tetragonal Mn2Ge(001) slab (I4/mmm, no. 139), film thickness 12.3 Å by LDA → density of states within about 0.2 eV of the Fermi level 1.019 states/eV per atom, spin polarisation near the Fermi level 15.26 %, largest spin moment on one atom 2.230 μB
hexagonal La2Cu3Al(10-10) slab (P6_3/mmc, no. 194), film thickness 9.6 Å by r²SCAN → density of states within about 0.2 eV of the Fermi level 0.636 states/eV per atom
cubic HfNbMn2(110) slab (Fm-3m, no. 225), film thickness 8.7 Å by LDA → density of states within about 0.2 eV of the Fermi level 1.100 states/eV per atom, spin polarisation near the Fermi level -28.43 %, largest spin moment on one atom 1.429 μB
orthorhombic Au4Ag3(010) slab (Immm, no. 71), film thickness 10.2 Å by LDA → density of states within about 0.2 eV of the Fermi level 0.266 states/eV per atom
tetragonal HfNb2Si2(100) slab (P4/mbm, no. 127), film thickness 3.4 Å by MS0 → density of states within about 0.2 eV of the Fermi level 1.479 states/eV per atom
Ca3PdCu (P21/m), (010) surface, 4.2 Å film by PBEsol → density of states within about 0.2 eV of the Fermi level 0.654 states/eV per atom
tetragonal TiNiGe2 (P4/nmm, no. 129) by PBEsol → density of states within about 0.2 eV of the Fermi level 0.753 states/eV per atom, shear modulus (Hill average) 76.99 GPa, Young's modulus (Hill average) 194.2 GPa, elastic constant C11 224.5 GPa, elastic constant C12 94.84 GPa, elastic constant C13 95.40 GPa
SrRuPF (P4/nmm), (101) surface, 14.5 Å film by r²SCAN+SOC → density of states within about 0.2 eV of the Fermi level 0.243 states/eV per atom
trigonal WMoCr(11-20) slab (P3m1, no. 156), film thickness 8.6 Å by HSE06 → density of states within about 0.2 eV of the Fermi level 0.633 states/eV per atom
TiNi2Al5 (I4/mmm), (100) surface, 7.8 Å film by HSE12s → density of states within about 0.2 eV of the Fermi level 0.363 states/eV per atom
orthorhombic V2RhPt3(110) slab (Pmm2, no. 25), film thickness 6.6 Å by r²SCAN → density of states within about 0.2 eV of the Fermi level 0.971 states/eV per atom
monoclinic Ta2W4Mo (Cm, no. 8) by HSE06 → density of states within about 0.2 eV of the Fermi level 0.321 states/eV per atom
monoclinic Ta2Mo2C3(001) slab (C2/m, no. 12), film thickness 10.4 Å by r²SCAN → density of states within about 0.2 eV of the Fermi level 0.353 states/eV per atom
Fe2Co3Ni2, (100) surface slab, ~8 Å thick, indexed on the ordered crystal's axes, outermost Fe replaced by Ru by LDA → density of states within about 0.2 eV of the Fermi level 1.212 states/eV per atom, spin polarisation near the Fermi level -28.28 %, largest spin moment on one atom 2.577 μB
tetragonal IrPtGe4(110) slab (I4_1/amd, no. 141), film thickness 6.3 Å by PBEsol → density of states within about 0.2 eV of the Fermi level 0.614 states/eV per atom
AmCl3 (P63/m) by GAM (remark: doubtful) → density of states within about 0.2 eV of the Fermi level 1.642 states/eV per atom, spin polarisation near the Fermi level 100 %